Computed values

| formula | space group | case | theory | result |
|---|---|---|---|---|
| SrCaRuH6 | F-43m, #216 | - | DFT-LDA | ⟨ε∞⟩ 4.804; directionally averaged long-wavelength refractive index 2.192; double refraction (ne − no) 0.000 |
| Ba2Y2O5 | Ima2, #46 | - | GGA-PBEsol | ⟨ε∞⟩ 4.078; directionally averaged long-wavelength refractive index 2.019 |
| K2CaI2Br2 | Cm, #8 | - | GGA-PBEsol | ⟨ε∞⟩ 3.252; directionally averaged long-wavelength refractive index 1.803 |
| Tl2CdZnF6 | P4/mmm | - | GGA-PBEsol | ⟨ε∞⟩ 3.393; directionally averaged long-wavelength refractive index 1.842; double refraction (ne − no) 0.003; lowest zone-centre optic mode frequency (negative when imaginary) -37.88 1/cm |
| Sn5PbSiO8 | Imm2, #44 | - | GGA-PBEsol | ⟨ε∞⟩ 5.708; directionally averaged long-wavelength refractive index 2.389 |
| Li7TaO6 | R3, #146 | -1.2% uniaxial strain along [0001] | r²SCAN+D3(BJ)-ATM | ⟨ε∞⟩ 3.237; directionally averaged long-wavelength refractive index 1.799; double refraction (ne − no) 0.030 |
| AlInSSe2 | Cc | - | r²SCAN | ⟨ε∞⟩ 5.518; directionally averaged long-wavelength refractive index 2.349 |
| InGa2AlAsP3 | Cm, #8 | - | r²SCAN | ⟨ε∞⟩ 9.329; directionally averaged long-wavelength refractive index 3.054 |